crystal & space group & case & theory & remark & result \\
\hline
HfS3 & P21/m & Zn substituting for S (site 2 of 3), 1 in 24 & HSE06+D3(BJ) & - & energy of substitution 1.25 eV \\
monoclinic Ba12Ni4SiO15 & C2, no. 5 & - & DFT-PBEsol & - & max. atomic spin moment ms 1.253 μB \\
rhombohedral PtAu8Ag6(10-11) & R-3, no. 148 & 11.7 Å film & DFT-PBEsol & - & N(E) within ~0.2 eV of EF 0.284 states/eV per atom \\
ScCoGe & - & (10-10) film, about 11 Å thick (on the ordered crystal's own axes), with Hf for the outermost Sc & DFT-HSE06 & - & computed band gap 0.00 eV \\
rhombohedral Y6ZrO12 & R-3, no. 148 & neutral vacancy on the yttrium sublattice, 38-atom cell & DFT-PBEsol & - & N(E) within ~0.4 eV of EF 0.673 states/eV per atom \\
orthorhombic InGaTe5 & Cmc2_1, no. 36 & - & DFT-r2SCAN & doubtful: it includes the strain energy of another functional's geometry & enthalpy of mixing ΔH_mix from the Cmc21 end members Ga2Te5 and In2Te5 3.410 meV per atom \\
monoclinic Ti8C2N3 & C2/m, no. 12 & neutral vacancy on the nitrogen sublattice (site 2 of 2), 26-atom cell, from the pure elements & DFT-PBEsol & - & formation energy E_f 4.91 eV \\
cubic Pt7Ge & Fm-3m, no. 225 & neutral platinum-on-germanium antisite, 32-atom cell & DFT-r2SCAN & - & N(E) within ~0.4 eV of EF 1.121 states/eV per atom \\